Calculated properties

r²SCAN run on amorphous InGaZnO4 with a low mass density of 5.24 g cm⁻³, O atom (neighbours Ga at 1.81 Å (which has 3 O), Ga at 1.83 Å (4 O), Zn at 2.24 Å (5 O); 3.34 Å from the defect) at an O vacancy holding one H (charge 0; as H on metal; the missing O was bonded to 1 In and 2 Zn; nearest metals Zn at 1.9 Å, In at 2.4 Å, Zn at 2.9 Å, Ga at 3.1 Å and Ga at 3.4 Å) (remark: a learned potential made the glass; the structure isn't a minimum in HSE06; this form is never the stable one in HSE06) finished: net s spin on the atom (in its PAW sphere) = 0.004 electrons, net p spin on the atom (in its PAW sphere) = 0.090 electrons
LAK on r2SCAN geometries run on amorphous In-Ga-Zn oxide (In:Ga:Zn = 1:4:1), In atom (neighbours O at 2.13, 2.17, 2.20, 2.23, 2.29 and 2.44 Å; nearest metal Ga at 3.29 Å; 5.29 Å from the defect) at an O vacancy (charge +1; the missing O was bonded to 3 Ga; nearest metals Ga at 1.7 Å, Ga at 2.1 Å, Ga at 2.4 Å, Ga at 3.4 Å and In at 3.6 Å) (remark: a learned potential made the glass; this form is never the stable one in HSE06) finished: net s spin on the atom (in its PAW sphere) = 0.002 electrons, net p spin on the atom (in its PAW sphere) = 0.002 electrons, net d spin on the atom (in its PAW sphere) = 0.001 electrons
LAK on r2SCAN geometries run on amorphous phase of In-Ga-Zn-O with 1:2:1 cation stoichiometry, In atom (neighbours O at 2.07, 2.10, 2.19, 2.20 and 2.28 Å; nearest metal Ga at 2.96 Å; 4.21 Å from the defect) at an O vacancy (charge +1; the missing O was bonded to 2 Ga and 1 Zn; nearest metals Ga at 1.9 Å, Zn at 1.9 Å, Ga at 1.9 Å, Ga at 3.1 Å and Ga at 3.3 Å) (remark: a learned potential made the glass; the structure isn't a minimum in HSE06; this form is never the stable one in HSE06) finished: net s spin on the atom (in its PAW sphere) = 0.001 electrons, net p spin on the atom (in its PAW sphere) = 0.000 electrons, net d spin on the atom (in its PAW sphere) = 0.000 electrons
r²SCAN run on Ga2O3 in the amorphous phase, Ga atom (neighbours O at 1.86, 1.86, 1.97 and 2.01 Å; nearest metal Ga at 2.66 Å; 1.8 Å from the defect) at an O vacancy holding one H (charge 0; as H on metal; the missing O was bonded to 3 Ga; nearest metals Ga at 1.2 Å, Ga at 1.8 Å, Ga at 2.5 Å, Ga at 3.1 Å and Ga at 3.2 Å) (remark: a learned potential made the glass; this form is never the stable one in HSE06) finished: net s spin on the atom (in its PAW sphere) = 0.021 electrons, net p spin on the atom (in its PAW sphere) = 0.030 electrons, net d spin on the atom (in its PAW sphere) = 0.020 electrons
LAK on r2SCAN geometries run on amorphous In-Ga-Zn oxide (In:Ga:Zn = 1:1:2), O atom (neighbours Ga at 1.87 Å (which has 4 O), Zn at 1.92 Å (3 O), Zn at 2.03 Å (4 O), In at 2.52 Å (6 O); 3.32 Å from the defect) at an O vacancy (charge +1; the missing O was bonded to 2 In and 2 Zn; nearest metals Zn at 1.7 Å, In at 2.3 Å, In at 2.8 Å, Zn at 3.1 Å and Ga at 3.1 Å) (remark: a learned potential made the glass; it may ionize in a larger cell; this form is never the stable one in HSE06) finished: net s spin on the atom (in its PAW sphere) = 0.011 electrons, net p spin on the atom (in its PAW sphere) = 0.074 electrons
HSE06 on r2SCAN geometries run on amorphous In-Zn oxide (In:Zn = 1:3), In atom (neighbours O at 2.03, 2.10, 2.13, 2.21 and 2.32 Å; nearest metal Zn at 2.90 Å; 2.37 Å from the defect) at an O vacancy (charge +1; the missing O was bonded to 1 In and 3 Zn; nearest metals Zn at 2.0 Å, Zn at 2.2 Å, In at 2.4 Å, Zn at 2.8 Å and Zn at 3.4 Å) (remark: a learned potential made the glass; it may ionize in a larger cell; this form is never the stable one in HSE06) finished: net s spin on the atom (in its PAW sphere) = 0.004 electrons, net p spin on the atom (in its PAW sphere) = 0.004 electrons, net d spin on the atom (in its PAW sphere) = 0.003 electrons
r²SCAN run on amorphous Ga-Zn oxide (Ga:Zn = 1:1), O atom (neighbours Zn at 1.88 Å (which has 4 O), Zn at 1.88 Å (3 O), Zn at 1.88 Å (4 O); 3.33 Å from the defect) at an O vacancy (charge +1; the missing O was bonded to 1 Ga and 3 Zn; nearest metals Zn at 1.6 Å, Zn at 1.7 Å, Zn at 2.4 Å, Ga at 3.1 Å and Ga at 3.3 Å) (remark: a learned potential made the glass; this form is never the stable one in HSE06) finished: net s spin on the atom (in its PAW sphere) = 0.005 electrons, net p spin on the atom (in its PAW sphere) = 0.047 electrons
LAK on r2SCAN geometries run on amorphous phase of In-Ga-Zn-O with 1:3:2 cation stoichiometry, Ga atom (neighbours O at 1.81, 1.86 and 1.87 Å; H at 1.69 Å; nearest metal Ga at 2.84 Å; 1.69 Å from the defect) at an O vacancy holding one H (charge 0; as H on metal; the missing O was bonded to 2 Ga and 1 Zn; nearest metals Ga at 1.7 Å, Ga at 1.8 Å, Zn at 2.0 Å, Ga at 3.5 Å and Zn at 3.6 Å) (remark: a learned potential made the glass; this form is never the stable one in HSE06) finished: net s spin on the atom (in its PAW sphere) = -0.006 electrons, net p spin on the atom (in its PAW sphere) = 0.002 electrons, net d spin on the atom (in its PAW sphere) = 0.017 electrons
HSE06 on r2SCAN geometries run on amorphous In-Ga-Zn oxide (In:Ga:Zn = 10:1:1), O atom (neighbours In at 2.11 Å (which has 3 O), In at 2.19 Å (6 O), In at 2.21 Å (6 O), In at 2.33 Å (6 O); 3.4 Å from the defect) at an O vacancy (charge +1; the missing O was bonded to 3 In and 1 Zn; nearest metals In at 2.2 Å, In at 2.2 Å, Zn at 2.7 Å, In at 2.8 Å and Zn at 3.7 Å) (remark: a learned potential made the glass; this form is never the stable one in HSE06) finished: net s spin on the atom (in its PAW sphere) = 0.005 electrons, net p spin on the atom (in its PAW sphere) = 0.051 electrons
LAK on r2SCAN geometries run on amorphous phase of In-Ga-Zn-O with 3:2:1 cation stoichiometry, In atom (neighbours O at 2.08, 2.09, 2.12, 2.16 and 2.17 Å; nearest metal In at 3.28 Å; 4.8 Å from the defect) at an O vacancy (charge +1; the missing O was bonded to 3 In; nearest metals In at 2.1 Å, In at 2.4 Å, In at 3.2 Å, In at 3.3 Å and Ga at 3.5 Å) (remark: a learned potential made the glass; it may ionize in a larger cell; this form is never the stable one in HSE06) finished: net s spin on the atom (in its PAW sphere) = 0.009 electrons, net p spin on the atom (in its PAW sphere) = 0.003 electrons, net d spin on the atom (in its PAW sphere) = 0.001 electrons
LAK on r2SCAN geometries run on amorphous phase of In-Ga-Zn-O with 1:3:6 cation stoichiometry, O atom (neighbours Ga at 1.86 Å (which has 3 O), Zn at 2.02 Å (4 O), Zn at 2.10 Å (4 O), Zn at 2.16 Å (5 O); 3.2 Å from the defect) at an O vacancy (charge +1; the missing O was bonded to 1 Ga and 2 Zn; nearest metals Zn at 1.6 Å, Ga at 1.8 Å, Zn at 2.4 Å, Zn at 2.6 Å and Ga at 2.8 Å) (remark: a learned potential made the glass; this form is never the stable one in HSE06) finished: net s spin on the atom (in its PAW sphere) = 0.004 electrons, net p spin on the atom (in its PAW sphere) = 0.059 electrons
HSE06 on r2SCAN geometries run on a-InGaO (In:Ga = 1:2), In atom (neighbours O at 2.10, 2.12, 2.13, 2.16, 2.23 and 2.42 Å; nearest metal In at 3.08 Å; 6.12 Å from the defect) at an O vacancy (charge +1; the missing O was bonded to 1 In and 2 Ga; nearest metals Ga at 1.7 Å, In at 1.9 Å, Ga at 2.3 Å, In at 2.7 Å and Ga at 3.5 Å) (remark: a learned potential made the glass; this form is never the stable one in HSE06) finished: net s spin on the atom (in its PAW sphere) = 0.003 electrons, net p spin on the atom (in its PAW sphere) = 0.001 electrons, net d spin on the atom (in its PAW sphere) = 0.000 electrons
LAK on r2SCAN geometries run on amorphous phase of In-Ga-Zn-O with 2:1:3 cation stoichiometry, In atom (neighbours O at 2.10, 2.11, 2.12, 2.16 and 2.22 Å; nearest metal Ga at 3.08 Å; 2.45 Å from the defect) at an O vacancy (charge +1; the missing O was bonded to 2 In, 1 Ga and 1 Zn; nearest metals Ga at 1.8 Å, In at 2.3 Å, In at 2.4 Å, Zn at 2.5 Å and Ga at 3.2 Å) (remark: a learned potential made the glass; it may ionize in a larger cell; this form is never the stable one in HSE06) finished: net s spin on the atom (in its PAW sphere) = 0.007 electrons, net p spin on the atom (in its PAW sphere) = 0.005 electrons, net d spin on the atom (in its PAW sphere) = 0.004 electrons
HSE06 on r2SCAN geometries run on a-InGaO (In:Ga = 2:1), O atom (neighbours In at 2.17 Å (which has 5 O), In at 2.18 Å (6 O), In at 2.22 Å (5 O), In at 2.29 Å (6 O); 3.82 Å from the defect) at an O vacancy holding one H (charge 0; as H on metal; the missing O was bonded to 2 In and 1 Ga; nearest metals In at 1.9 Å, In at 2.0 Å, Ga at 2.7 Å, In at 3.4 Å and In at 3.6 Å) (remark: a learned potential made the glass; it may ionize in a larger cell; this form is never the stable one in HSE06) finished: net s spin on the atom (in its PAW sphere) = 0.007 electrons, net p spin on the atom (in its PAW sphere) = 0.060 electrons
LAK on r2SCAN geometries run on amorphous phase of In-Ga-Zn-O with 4:2:3 cation stoichiometry, O atom (neighbours Zn at 1.97 Å (which has 4 O), Zn at 1.99 Å (4 O), In at 2.16 Å (6 O), In at 2.24 Å (6 O); H at 2.16 Å; 2.16 Å from the defect) at interstitial H (charge 0; as H on metal; nearest metals Zn at 1.8 Å, Ga at 2.6 Å, Zn at 2.8 Å, In at 2.8 Å and In at 3.1 Å) (remark: a learned potential made the glass; the structure isn't a minimum in HSE06; this form is never the stable one in HSE06) finished: net s spin on the atom (in its PAW sphere) = 0.009 electrons, net p spin on the atom (in its PAW sphere) = 0.143 electrons
r²SCAN run on a-GaZnO (Ga:Zn = 2:1), Ga atom (neighbours O at 1.84, 1.85, 1.88 and 1.90 Å; nearest metal Ga at 3.19 Å; 4.5 Å from the defect) at an O vacancy (charge +1; the missing O was bonded to 2 Ga and 1 Zn; nearest metals Ga at 1.5 Å, Zn at 2.3 Å, Ga at 2.4 Å, Ga at 3.0 Å and Ga at 3.1 Å) (remark: a learned potential made the glass; this form is never the stable one in HSE06) finished: net s spin on the atom (in its PAW sphere) = 0.003 electrons, net p spin on the atom (in its PAW sphere) = 0.003 electrons, net d spin on the atom (in its PAW sphere) = 0.001 electrons
HSE06 on r2SCAN geometries run on amorphous Ga-Zn oxide (Ga:Zn = 1:2), O atom (neighbours Ga at 1.79 Å (which has 3 O), Zn at 1.94 Å (4 O), Zn at 1.97 Å (4 O); 2.81 Å from the defect) at an O vacancy (charge +1; the missing O was bonded to 1 Ga and 3 Zn; nearest metals Ga at 1.6 Å, Zn at 2.0 Å, Zn at 2.2 Å, Zn at 2.3 Å and Zn at 3.2 Å) (remark: a learned potential made the glass; this form is never the stable one in HSE06) finished: net s spin on the atom (in its PAW sphere) = 0.004 electrons, net p spin on the atom (in its PAW sphere) = 0.074 electrons
LAK on r2SCAN geometries run on amorphous phase of In-Ga-Zn-O with 2:3:1 cation stoichiometry, In atom (neighbours O at 2.10, 2.12, 2.19, 2.23, 2.26 and 2.38 Å; nearest metal Ga at 2.98 Å; 4.91 Å from the defect) at an O vacancy (charge +1; the missing O was bonded to 2 Ga and 1 Zn; nearest metals Ga at 1.8 Å, Zn at 2.0 Å, In at 2.5 Å, Ga at 3.0 Å and Zn at 3.2 Å) (remark: a learned potential made the glass; it may ionize in a larger cell; this form is never the stable one in HSE06) finished: net s spin on the atom (in its PAW sphere) = 0.007 electrons, net p spin on the atom (in its PAW sphere) = 0.002 electrons, net d spin on the atom (in its PAW sphere) = 0.000 electrons
r²SCAN run on amorphous phase of In-Ga-Zn-O with 5:1:3 cation stoichiometry, In atom (neighbours O at 2.01, 2.11, 2.15, 2.20 and 2.28 Å; nearest metal In at 3.30 Å; 4.87 Å from the defect) at an O vacancy (charge +1; the missing O was bonded to 2 In, 1 Ga and 1 Zn; nearest metals In at 2.1 Å, Zn at 2.3 Å, In at 2.6 Å, In at 3.2 Å and Ga at 3.2 Å) (remark: a learned potential made the glass; it may ionize in a larger cell; this form is never the stable one in HSE06) finished: net s spin on the atom (in its PAW sphere) = 0.003 electrons, net p spin on the atom (in its PAW sphere) = 0.001 electrons, net d spin on the atom (in its PAW sphere) = 0.001 electrons
r²SCAN run on a-InZnO (In:Zn = 2:1), Zn atom (neighbours O at 1.97, 1.98, 1.98 and 2.01 Å; H at 1.72 Å; nearest metal Zn at 2.80 Å; 1.72 Å from the defect) at interstitial H (charge 0; as H on metal; nearest metals Zn at 1.7 Å, In at 2.3 Å, Zn at 2.4 Å, Zn at 2.6 Å and In at 3.2 Å) (remark: a learned potential made the glass; the structure isn't a minimum in HSE06; this form is never the stable one in HSE06) finished: net s spin on the atom (in its PAW sphere) = -0.014 electrons, net p spin on the atom (in its PAW sphere) = -0.010 electrons, net d spin on the atom (in its PAW sphere) = 0.104 electrons
LAK on r2SCAN geometries run on amorphous In-Ga-Zn oxide (In:Ga:Zn = 4:1:1), H atom (neighbours Zn at 1.73 Å (which has 4 O); nearest O at 2.21 and 2.54 Å) at interstitial H (charge 0; as H on metal; nearest metals Zn at 1.7 Å, In at 2.7 Å, In at 2.7 Å, In at 2.8 Å and In at 3.0 Å) (remark: a learned potential made the glass; this form is never the stable one in HSE06) finished: net s spin on the atom (in its PAW sphere) = 0.216 electrons
HSE06 on r2SCAN geometries run on amorphous phase of In-Ga-Zn-O with 5:1:6 cation stoichiometry, O atom (neighbours Zn at 1.96 Å (which has 4 O), Zn at 1.99 Å (4 O), Zn at 2.04 Å (4 O), Zn at 2.07 Å (4 O); 2.34 Å from the defect) at interstitial H (charge 0; as H on metal; nearest metals Zn at 1.7 Å, Zn at 2.0 Å, Zn at 2.5 Å, In at 2.6 Å and Zn at 3.0 Å) (remark: a learned potential made the glass; the structure isn't a minimum in HSE06; this form is never the stable one in HSE06) finished: net s spin on the atom (in its PAW sphere) = 0.006 electrons, net p spin on the atom (in its PAW sphere) = 0.185 electrons
HSE06 on r2SCAN geometries run on a-InGaO (In:Ga = 1:1), Ga atom (neighbours O at 1.82, 1.83 and 1.85 Å; H at 1.61 Å; nearest metal Ga at 3.18 Å; 1.61 Å from the defect) at an O vacancy holding one H (charge 0; as H on metal; the missing O was bonded to 3 Ga; nearest metals Ga at 1.8 Å, In at 2.0 Å, Ga at 2.7 Å, Ga at 3.3 Å and Ga at 3.4 Å) (remark: a learned potential made the glass; this form is never the stable one in HSE06) finished: net s spin on the atom (in its PAW sphere) = 0.002 electrons, net p spin on the atom (in its PAW sphere) = 0.004 electrons, net d spin on the atom (in its PAW sphere) = 0.001 electrons
r²SCAN run on a-InZnO (In:Zn = 5:1), In atom (neighbours O at 2.01, 2.10, 2.18, 2.22 and 2.22 Å; nearest metal Zn at 2.99 Å; 5.12 Å from the defect) at an O vacancy (charge +1; the missing O was bonded to 3 In; nearest metals In at 2.3 Å, In at 2.4 Å, In at 2.8 Å, In at 3.0 Å and In at 3.2 Å) (remark: a learned potential made the glass; it may ionize in a larger cell; this form is never the stable one in HSE06) finished: net s spin on the atom (in its PAW sphere) = 0.003 electrons, net p spin on the atom (in its PAW sphere) = 0.001 electrons, net d spin on the atom (in its PAW sphere) = 0.000 electrons